DFT results

Cs4TlICl4 (space group I4/m, #87) by DFT-LDA (remark: doubtful: it includes the strain energy of another functional's geometry) => enthalpy of mixing ΔH_mix from the I4 end members Cs4TlCl5 and Cs4TlI5 12.55 meV atom⁻¹
GeS2 (space group Pnnm), on the lattice of PbS2 by HSE06 hybrid DFT => computed band gap Eg 1.18 eV; vs measured: unstrained GeS2 (phase not stated): band gap = 3.4 eV
FrYTe2 (space group P63/mmc, #194) by HSE12s => computed direct gap Eg,dir 2.483 eV
NiAs-type titanium(II) sulfide by DFT-LDA => lowest zone-center optical phonon frequency (negative if imaginary) 262.3 cm⁻¹
AlGaSi2O6 (space group P31m, #157) by r2SCAN+D3(BJ)-ATM => mh* (harmonic average over directions) 0.733 m₀, highest Γ-point phonon frequency of the simulation cell 845.4 cm⁻¹, enthalpy of mixing ΔH_mix from the P-31m end members GaSiO3 and AlSiO3 -20.79 meV atom⁻¹
CsKLi4AsP (space group Pmm2), on the lattice of CsRbLi4AsP by r2SCAN meta-GGA => lowest zone-center optical phonon frequency (negative if imaginary) 46.38 cm⁻¹
PbS (lead sulphide) (space group P21/m, #11), pressure: 1.5 GPa by M06-SX => computed direct gap Eg,dir 1.393 eV; vs measured: PbS (rocksalt, Fm-3m) at ambient pressure: smallest direct gap = 0.41 eV (300 K, direct)
In2GaNAs2 (space group Imm2, #44) by r2SCAN meta-GGA => D_calc 5.945 g/cm^3, mean distance to the closest neighbouring atom 2.260 Å, a 3.882 Å, unit cell dimension b 12.10 Å, lattice constant c 5.509 Å, average of the 4 shortest interatomic distances from the N site 2.168 Å
Zr3Zn2In (space group P4/mmm) by MACE-MPA-0 (machine-learned potential) => isotropic shear modulus μ (Hill approximation) 39.51 GPa, Young's modulus E in the Hill approximation 103.9 GPa, elastic stiffness coefficient c11 127.0 GPa, elastic stiffness coefficient c12 65.35 GPa, elastic stiffness coefficient c13 84.88 GPa, elastic stiffness coefficient c33 120.4 GPa
CaHSCl (space group P63mc, #186), same cell size and shape as SrHSCl by GGA-PBEsol => static dielectric constant 7.1
W3TaSi2C6 (space group P3m1) by MS-B86bl => cell volume per atom 12.2 Å3/atom
V2Pd5Rh (space group I4/mmm, #139) by vdW-DF2 => net magnetization 0.22 μ_B/atom
In2Sn (space group C2/m, #12) by DFT-LDA (remark: doubtful) => DOS near EF (about ±0.2 eV) 0.445 states/eV per atom
CdSc2O4 (space group P-42m, #111) by MS2 (remark: doubtful: it includes the strain energy of another functional's geometry) => E_f -2.58 eV per atom
RbNaAuBi (space group Ama2, #40) by GGA-PBEsol (remark: doubtful) => mh* (harmonic average over directions) 0.373 m₀
Y2Mn2Ga (space group Cmmm, #65) by DFT-LDA (remark: doubtful: it includes the strain energy of another functional's geometry) => E_f -0.15 eV per atom